Calculated properties

interstitial fluorine beneath the stepped Mo(321) surface, 1.8 F atoms/nm², most stable site up to 2.15 Å deep by rev-vdW-DF2 (remark: a host atom moved far off its site) => maximal displacement magnitude among host atoms 1.26 angstrom, host-lattice strain energy 2.54 eV
transition state for diffusion of N into the Si-terminated MnP-type RhSi(011) surface, axes b < a < c, 1.3 N atoms/nm², between its most stable site up to 2.15 Å deep and that 2.15 to 4.3 Å deep by rev-vdW-DF2 (remark: a whole plane shifted sideways, so it may depend on the slab's size) => maximal displacement magnitude among host atoms 0.60 angstrom, host-lattice strain energy 1.40 eV
interstitial O in the Rh(111) subsurface, 1.8 O atoms/nm², most stable site 2.15 to 4.3 Å deep by rev-vdW-DF2 => maximal displacement magnitude among host atoms 0.30 angstrom, host-lattice strain energy 1.78 eV
transition state for C diffusion into Si-terminated NiSi2(111), 2.0 C atoms/nm², between its most stable site on the surface and that up to 2.58 Å deep by rev-vdW-DF2 => maximal displacement magnitude among host atoms 0.83 angstrom, host-lattice strain energy 1.34 eV